Calculations on a neutral Cu-on-Al antisite defect (9-fold site) in PtCu<sub>2</sub>Al<sub>2</sub> (P3m1, #156) (cell size N<sub>atoms</sub> = 30) with r2SCAN yield an average outward displacement of the defect's nearest neighbors of -0.056 Å and a maximum change in position of a host atom of 0.292 Å. With MS-PBEl, we obtain for YScSe2 (P-3m1) a formation energy from the elements of -1.67 eV/atom. Calculations on alpha-dibismuth triselenide with HSE06 yield a calculated widest gap in the density of states around E<sub>F</sub> of 0.830 eV and a calculated energy gap between occupied and unoccupied states of 0.830 eV. Experiment gives it a band gap of 0.28 eV (tetradymite type). With r2SCAN, we obtain for the (101) surface of Ta3WMo2 (P4/mmm) (9.1 Å film) a mean distance to the closest neighbouring atom of 2.690 Å, a film thickness (nucleus to nucleus) of 7.771 Å and a shortest interatomic distance of 2.646 Å.